Simulation summary

* methylated amorphous SiO2 (a model of SiOCH), with 2.8 Si-CH3 and 1.4 OH per nm², carrying the product of O-H* + Ru(dmbd)(CO)3 → O-Ru(CO)3(dmbd·H)*, reaction Ru(CO)3(dmbd·H)* + H2 → RuH(CO)3* + dmbd·H2, A = 1.45 nm², P = 10 Pa: transition-state theory on rev-vdW-DF2//r²SCAN+rVV10 (remark: not checked against measurements; one patch of a glass that a learned potential made; the slab may have a lower form) Ea for desorption of the gaseous product (Arrhenius, 250 °C) 0.63 eV, log10 of the first-order rate constant for desorption of the gaseous product in s⁻¹ at 250 °C 11.2